Simulation summary

Within DFT (r2SCAN), Na2WO4 [Cmcm] is found to have a net magnetic moment μ of 0.00 μ_B/atom.
Within the study of doping limits (r2SCAN+rVV10, against HSE06's band edges), cubic Ru2ZrGe [Fm-3m] is found to have an E_pin(p-type) − E_VBM of -1.68 eV and an n-type doping limit below the conduction band minimum of 0.41 eV.
NiRh3 [I4/mmm] was studied in DFT (r2SCAN), where its net magnetic moment μ equals 0.44 μ_B/atom.
Within DFT (r2SCAN), the triclinic Zr7Sn15TaMoO48 (011) surface [P1] (remark: may be polar) is found to have a surface energy of 1.23 J/m².
Within r2SCAN+rVV10, the orthorhombic RbDy2CuS4 (131) surface [Cmcm] is found to have a surface energy of 0.75 J/m².
hexagonal K2Br [P63/mmc] was studied in DFT (r2SCAN), where its G equals 3 GPa and its elastic modulus equals 8 GPa.
tetragonal Ag2ZnTiS4 [I-4] was studied in hybrid DFT (HSE06), where its mean atomic volume equals 22.1 Å^3/atom.
the hexagonal BaCuSi (10-13) surface [P63/mmc] was studied in r2SCAN+rVV10, where its surface energy equals 0.79 J/m².
Within DFT (r2SCAN), orthorhombic Zr3In [Cmcm] is found to have a net magnetic moment μ of 0.00 μ_B/atom.
Within DFT (r2SCAN), hexagonal YPt [P63/mmc] is found to have a bulk modulus K of 107 GPa.
A neutral oxygen vacancy (VO) in hexagonal Cu3Pa7O19 [P63/m] was studied in DFT (r2SCAN), where its change in total cell magnetization due to one vacancy equals 0.00 Bohr magnetons.
the rhombohedral ScTi2VO6 (10-14) surface [R3] was studied in DFT (r2SCAN), where its surface energy equals 1.45 J/m².
Within DFT (r2SCAN), the rhombohedral GdRh3 (01-18) surface [R-3m] is found to have a surface energy of 1.90 J/m².
Within r2SCAN+rVV10, Sn5O8 [Pca21] is found to have a formation energy of -1.77 eV/atom.
orthorhombic B5AsP4 [C2221] was studied in r2SCAN+rVV10, where its G equals 166 GPa and its elastic modulus equals 374 GPa.
Within DFT (r2SCAN), the tetragonal Pd2AuIn (111) surface [I4/mmm] is found to have a surface energy of 1.29 J/m².
monoclinic Sc18Zr6TaAl15C32 [Cm] was studied in DFT (r2SCAN), where its net magnetic moment μ equals 0.00 μ_B/atom.
Within DFT (PBEsol), hexagonal BaScGa [P-62m] is found to have a bulk modulus K of 36 GPa.
Within r2SCAN+rVV10, rhombohedral CaSnN2 [R-3m] is found to have a G of 106 GPa and an elastic modulus of 262 GPa.
Within DFT (r2SCAN), the hexagonal Zr2Fe3Ni (11-20) surface [P63/mmc] is found to have an electron work function of 4.06 eV.
La4CuGaAs2F2 [P-6m2] was studied in DFT (r2SCAN), where its calculated energy gap equals 0.00 eV.
Within r2SCAN+rVV10, the hexagonal Sc5Bi3 (10-12) surface [P63/mcm] is found to have an electron work function of 3.72 eV.
Within DFT (r2SCAN), tetragonal Li3LaN2 [I-42d] is found to have a formation energy of -0.68 eV/atom.
Within DFT (r2SCAN), the (0001) surface of Zr4Cd2GaN2 [R3m] (slab: large) is found to have a r2SCAN-calculated adsorption energy E_ads for CO of -0.35 eV.
Within r2SCAN+rVV10, monoclinic Ra(NO3)2 [P21/m] is found to have a calculated density of 4.19 g/cm³, an E_compound − E_competing phases of 30 meV per atom and an atomization energy per atom of 4.33 eV/atom.
The (10-14) surface of CaTaN2 [R-3m] was studied in DFT (r2SCAN) (remark: on (10−14), N next to Ca, H to Ca and N), where its NH3 dissociation barrier relative to the adsorbed molecule at the r2SCAN level equals 0.47 eV and its ETS(NH3 dissociation, r²SCAN) equals -0.14 eV.
Within DFT (r2SCAN), hexagonal Nb12BeAl4SiC6 [P-6] is found to have a net magnetic moment μ of 0.00 μ_B/atom.
Within rev-vdW-DF2, rhombohedral Lu2S3 [R-3m] is found to have a calculated density of 6.27 g/cm³ and an E_compound − E_competing phases of 80 meV per atom. Experimentally, Lu2S3 (corundum, R-3c) has a density of 6.25 g/cm³ (X-ray density, X-ray diffraction).
Within DFT (r2SCAN), hexagonal BaCuSb [P63/mmc] is found to have a bulk modulus K of 49 GPa.
tetragonal KTl4In5Se10 [I4/mcm] was studied in r2SCAN+rVV10, where its formation energy equals -0.75 eV/atom.
A hydrogen interstitial (H_i) in orthorhombic CaTa2O6 [Pbcn] was studied in r2SCAN, against HSE06's band edges, where its donor depth below Ec equals 1.35 eV, its acceptor energy level EA measured from the top of the valence band equals 4.64 eV, its deepest defect transition level, from the nearer of the VBM and CBM equals 1.35 eV and its defect formation energy of the +1 hydrogen interstitial at the valence band edge with respect to gaseous H2 equals -2.52 eV.
triclinic Ca2Y2HfSi3O13 [P-1] was studied in r2SCAN+rVV10, where its bulk modulus K equals 143 GPa.